HSE06 on r2SCAN+rVV10 geometries gives a substrate-free HfO2 film 6 cation layers thick, cut parallel to the (001) plane of the tetragonal P42/nmc crystal (indices based on a 3.6 × 3.6 × 5.2 Å unit cell, F substituted for 1 O per 25 Å² on each face, 2 F per O removed) (remark: not checked against measurements) an energy of the parent bulk crystal relative to the bulk monoclinic (P21/c) phase of 154.7 meV per cation.